Calculated properties

| compound | space group | system | method | remark | result |
|---|---|---|---|---|---|
| ion-pair production in the gas phase (e + GaH3(OH2) → H2O⁺ + GaH3⁻ + e) | - | - | r²SCAN-D4//ωB97X-D3(BJ) | not checked against measurements | minimum energy thermochemically required for the reaction at 0 K 12.42 eV |
| aqueous Si(OH)2F-CH3 | - | before any attack on the bond shown by the dash | B3LYP-D4/C-PCM | - | Si–C(leaving group) distance 1.829 Å |
| Gd in place of Hf paired with a vacancy of O at the 180° domain wall on (010) in polar orthorhombic (Pca21) Hf0.5Zr0.5O2 | - | with the tetragonal pattern reversed and the polar layers in register, which is locally Pbca, cations ordered in planes that alternate along c, charge +1, defect at (0, 0, 0) and (0.25, -0.25, 0.25) of the non-polar parent's cell, 3-fold O site, one defect per 53 Å² of wall, wall moving with oxygen crossing the cation plane | HSE06 on r²SCAN+rVV10 geometries | not checked against measurements | Eb of the pristine domain wall (same wall area) 0.849 eV |
| the reaction N(CH3)2* → CH3NCH2* + H* on Si-terminated hexagonal MoSi2(10-11) | - | - | harmonic transition-state theory on RPBE//rev-vdW-DF2 | - | log10 of the rate constant of the forward reaction in s⁻¹ at 200 °C 2.7; log10 of the rate constant of the forward reaction in s⁻¹ at 300 °C 4.5; log10 of the rate constant of the forward reaction in s⁻¹ at 400 °C 5.8; log10 of the reverse rate constant in s⁻¹ at 300 °C, per site at unit coverages 5.2 |
| amorphous In-Ga mixed oxide with a molar In-to-Ga ratio of 2:1 | - | Ga atom (bonded to 4 O; 3.60 Å from the defect) at an O vacancy holding two H (charge +2; as one H on metal and a hydroxyl; the missing O was bonded to 3 In and 1 Ga; nearest metals In at 2.1 Å, Ga at 2.1 Å, In at 2.4 Å, In at 2.6 Å and In at 3.3 Å) | LAK on r²SCAN geometries | such values missed their lab check; a learned potential made the glass | ⁷¹Ga NMR quadrupolar coupling parameter C_Q 19.6 MHz |
| Pd3Pb2As | Cmc2_1, No. 36 | structure relaxed with r2SCAN, axes chosen so that a > b > c | r²SCAN + Boltzmann transport with a constant mean free path | not checked against measurements | relative resistivity change in a transverse magnetic field (orbital effect, averaged over three axes, B times mean free path of 100 T nm) 2.0 %; relative resistivity change in a transverse magnetic field (orbital effect, averaged over three axes, B times mean free path of 1000 T nm) 47 %; longitudinal orbital MR (three-axis average, field × mean free path = 100 T nm) 0.70 %; longitudinal orbital MR (three-axis average, field × mean free path = 1000 T nm) 13 % |
| wurtzite AlN alloyed with In at 16.7% of cation sites, with In filling contiguous (0001) planes in turn | - | Al40In8N48 periodic cell, no epitaxial constraint, relaxed lattice | DFT (PBEsol) | the same calculation in r2SCAN+rVV10 missed its lab check | εxx^∞ (x ⊥ c) 5.00; ε∞,∥ 5.28 |
| [Al(HO2)2(H2O)4]+ in aqueous media | - | octahedral, singlet, ligand bound by 2 O, protonated at O ×2; ligand, in any protonation state: peroxide | B3LYP-D4/C-PCM with no outer waters | - | Al–O(ligand) distance 1.840 Å; shortest Al–O(aqua) bond length 1.949 Å; maximum Al–O(water) bond length 1.970 Å |
| wurtzite AlN with Sc on 16.7% of the cation sites | - | stress-free, one quasi-random Al40Sc8N48 cell, uniform polarization reversal through the layered hexagonal structure | HSE06 on r²SCAN+rVV10 geometries | - | calculated bandgap energy (at the transition state) 3.52 eV |
| amorphous SiO2 with 4.1 OH per nm² | - | etch step (*O)SiF3 + HF(g) + HF(g) → *OH + HF(g) + SiF4(g) (HF breaking the last Si-O back bond, with a second HF as the proton's relay; once the site has reacted with 1 HF), at a site where one Si atom starts bonded to F at 1.56, F at 1.57, F at 1.57, O at 1.59 Å, 1.45 nm² cell | r²SCAN+rVV10 | not checked against measurements; one patch of a glass that a learned potential made; one site of one small amorphous model; the surface is metastable, as it has a lower form | co-adsorption energy of both molecules before reaction (negative if bound) -1.33 eV; ΔE (separated reactants → separated products) -0.16 eV; ΔE from separated reactants to adsorbed products, prior to desorption -1.15 eV; E_des of both gaseous products 0.99 eV |
| amorphous Ga-Zn oxide (Ga:Zn = 1:2) | - | O atom (bonded to 2 Ga and 1 Zn; 3.84 Å from the defect) at interstitial H (charge -1; as H on metal; nearest metals Zn at 1.6 Å, Zn at 1.8 Å, Zn at 2.8 Å, Zn at 3.2 Å and Ga at 3.3 Å) | LAK on r²SCAN geometries | such values missed their lab check; a learned potential made the glass; usually not the lowest form at this charge; includes a lasting rearrangement of the glass | oxygen-17 quadrupolar coupling C_Q 5.76 MHz |
| pristine RuAl(110) | - | N atom (bonded to N, and to Ru of the surface) of intact adsorbed N2O, adsorbed at an areal density of 1.00/nm² | PBEsol ΔSCF on r²SCAN+rVV10 geometries | not checked against measurements; at best metastable, as a reacted form is lower | N 1s binding energy plus the adsorbate-free surface's work function, minus the same level's binding energy for N bonded to N in gas-phase N2O -5.84 eV |
| melt-quenched amorphous InGaZnO4 (quench rate 270 K/ps) | - | O atom (neighbours Ga at 1.86 Å (which has 4 O), Ga at 1.99 Å (5 O), Zn at 2.04 Å (4 O), Zn at 2.47 Å (4 O); 2.45 Å from the defect) at an O vacancy holding one H (charge +1; as H on metal; the missing O was bonded to 1 Ga and 3 Zn; nearest metals Ga at 1.8 Å, Zn at 2.1 Å, Zn at 2.3 Å, Zn at 2.8 Å and Zn at 2.9 Å) | HSE06 ΔSCF on r²SCAN geometries | not checked against measurements; a learned potential made the glass; without the cell's charged background, about 0.2 eV higher per unit of positive charge | O 1s chemical shift in binding energy, referenced to the average of all O sites in the defect-free film 0.40 eV |
| bixbyite In2O3 | Ia-3 | F on O's site, in the growth that favours it most, with chemical potentials relative to the elements of -3.83 eV for F and -3.07 eV for O | r²SCAN with HSE06 band edges + a hydrogenic model with r²SCAN's band mass | not checked against measurements | formation energy at the VBM for charge state 0 -0.31 eV |
| the aqueous cleavage of the P-O bond of PO(OH)2-OSi(OH)3 (a cluster model of phosphosilicate glass) by HF with H3O⁺ | - | 3 further explicit waters, etchant at 1 mol/L, its parts already together, associative path | r²SCAN-D4/SMD//B3LYP-D4 | this method missed its lab check; the change with temperature is unreliable | log₁₀(k_TST/s⁻¹) per bond (80 °C, [preassociated etchant] = 1 M) -1.7 |
| anyuiite (AuPb2) | - | r2SCAN lattice parameters and atomic positions | LAK + Boltzmann transport with a constant mean free path | not checked against measurements | relative resistivity change in a transverse magnetic field (orbital effect, averaged over three axes, B times mean free path of 100 T nm) 1.9 %; relative resistivity change in a transverse magnetic field (orbital effect, averaged over three axes, B times mean free path of 1000 T nm) 45 %; longitudinal orbital MR (three-axis average, field × mean free path = 100 T nm) 1.1 %; longitudinal orbital MR (three-axis average, field × mean free path = 1000 T nm) 26 % |